{"compound": "Sb4SeTe5", "space_group": "P2/m", "method": "PBEsol+D3", "calculated gap between filled and empty levels [eV]": 0.075}
{"compound": "InGa2Sb3", "space_group": "P3m1", "system": "neutral Ga-on-In antisite, 24-atom cell", "method": "PBE", "calculated gap between filled and empty levels [eV]": 0.000}